Simulation summary

- monoclinic HfO$_{2}$ in P2$_{1}$/c, La substitutional on Hf, charge 0, spin 1/2, about C1 symmetry, nucleus: Hf with 7 O at 2.02 to 2.29 Å, 3.89 Å from the atom with the most spin: r2SCAN on HSE06 geometries (remark: the isotropic part lacks core polarization) Hf-177 isotropic HFCC 1.05 MHz, b(¹⁷⁷Hf) in A∥ = a + 2b 3.18 MHz
- HfZrO4 in Pc, interstitial N, polar orthorhombic phase, Hf and Zr in alternate (001) planes, charge +2, spin 1/2, about C1 symmetry, nucleus: Hf with 7 O at 1.97 to 2.27 Å and 1 N at 2.37 Å, 2.37 Å from the atom with the most spin: r2SCAN on HSE06 geometries (remark: the isotropic part lacks core polarization) Hf-177 isotropic HFCC -8.18 MHz, b(¹⁷⁷Hf) in A∥ = a + 2b 2.22 MHz